Simulation summary

Crystal & Space group & Method & Bulk modulus B0 [GPa] & measured \\
\hline
ZrSiO & P4/nmm & MACE-MPA-0 (machine-learned potential) & 212 & - \\
tetragonal barium tantalum zirconium oxide Ba₃TaZr₂O₉ & P4/mmm & MACE-MPA-0 (machine-learned potential) & 152 & - \\
cubic AuAgSc₂ intermetallic & Fm3̄m & PBEsol & 105 & - \\
In3Cu5O4 & C2/m & MACE-MPA-0 (machine-learned potential) & 58 & - \\
LiCaIn2 & F-43m & PET-MAD-S 1.6 (machine-learned potential) & 37 & - \\
CdBeSSe & P3m1 & PBE & 57 & - \\
monoclinic yttrium lutetium aluminum oxide YLuAl₂O₆ & P2₁/c & SevenNet-l3i5 (machine-learned potential) & 133 & - \\
monoclinic hafnium tantalum molybdenum carbide HfTaMoC₃ & C2/m & PET-MAD-S 1.6 (machine-learned potential) & 277 & - \\
hexagonal ordered Sc₀.₆₂₅Al₀.₃₇₅N & P6̄m2 & MACE-MPA-0 (machine-learned potential) & 170 & - \\
beta-PbO₂ & P4₂/mnm & PBE & 112 & bulk modulus 175 GPa (rutile type) \\
cubic nickel silicide Ni₃Si & Pm3̄m & SevenNet-l3i5 (machine-learned potential) & 209 & - \\
TaNbC2 & P-6m2 & PET-OMat-S (machine-learned potential) & 286 & - \\
HfPdS4 & P2/m & vdW-DF-C09 & 50 & - \\
In4GaAlN6 & P3m1 & r²SCAN & 155 & - \\
HfMoN2 & P4/mmm & PET-OMAD-S (machine-learned potential) & 321 & - \\
MgSnN2 & P3m1 & PBE & 114 & - \\